Computed values

Hf$_{2}$YLaO$_{7}$ (space group Imma, no. 74), (100) plane strained biaxially by +0.5%; DFT-PBEsol; mean electron effective mass: 0.66 electron masses
Al$_{2}$GaScN$_{4}$ (space group Cm, no. 8); DFT-r2SCAN; mean electron effective mass: 0.30 electron masses
Ti$_{2}$LaKO$_{6}$ (space group Amm2, no. 38); WC; mean electron effective mass: 0.59 electron masses
alpha′-digallium trisulfide (space group Cc, no. 9); DFT-PBEsol; mean electron effective mass: 0.23 electron masses